First-principles data

rev-vdW-DF2 predicts that the splitting of surface-bound N2H4 into 2 surface-bound NH2 fragments on molybdenum(321) with a pre-existing fluorine coverage of 10.8 atoms per nm² (slab cell with a surface area of 1.11 nm²) has a d(N–N) at the saddle point for the bond being cleaved of 1.93 Å, a ν_imag of the transition state (magnitude, slab frozen) of 505 cm^-1, a Bader charge on the adsorbate in the transition state (net) of -0.15 e and a ZPE correction to Ea,fwd of -0.13 eV.